Calculations on Ni occupying an interstitial site at a (111) extrinsic fault in cubic Ge (germanium) in Fd-3m, no. 227 (charge state 0) with PBEsol on rescaled r2SCAN geometries (VASP) (remark: not checked against measurements) yield a segregation energy E_seg for the most favourable site at or adjacent to the fault (negative for binding) of -0.159 eV.
With RPBE on r2SCAN geometries, we obtain for Cu on Ir's site at the coherent twin boundary on (111) in Ir in Fm-3m (remark: not checked against measurements) a segregation energy at the site closest to the fault plane (negative = bound) of -0.168 eV.
Calculations on Co substituting for Ru at the unstable stacking fault for [001] slip on the (110) plane of cubic RuAl (ruthenium monoaluminide) in Pm-3m, no. 221 with RPBE on r2SCAN geometries (remark: not checked against measurements; the reference site may not be converged; the straight path's top, though a path that relaxes sideways is lower) yield a segregation energy at the site closest to the fault plane (negative = bound) of 0.253 eV and a minimum segregation energy among sites near the fault, negative if attractive of -0.005 eV.
Calculations on F occupying an interstitial site at a (111) extrinsic fault in cubic Cu (copper) in Fm-3m, no. 225 with PBEsol on r2SCAN geometries (remark: not checked against measurements) yield a defect–fault interaction energy at the energetically preferred fault site, negative if attractive of -0.137 eV.